First-principles data

| compound | space group | case | functional | remark | square-wire resistivity at 295 K (5 nm wide) [μΩ cm] | square-wire resistivity at 295 K (10 nm wide) [μΩ cm] | square-wire resistivity at 295 K (20 nm wide) [μΩ cm] | square-wire resistivity at 295 K (50 nm wide) [μΩ cm] |
|---|---|---|---|---|---|---|---|---|
| alpha-tungsten monoboride | - | single-crystalline, specularity parameter p = 0, average over crystal orientations | PBEsol + a Boltzmann size-effect model | not checked against measurements; its bulk resistivity comes from a calculation that missed its lab check | 36.7 | 25.8 | 20.4 | 17.3 |
| orthorhombic Lu2Ni2In | Cmmm, #65 | orientation-averaged, single crystal, fully diffuse surfaces, a < b | PBEsol + a Boltzmann size-effect model | not checked against measurements; its bulk resistivity comes from a calculation that missed its lab check | 53.7 | 35.7 | 26.6 | 21.5 |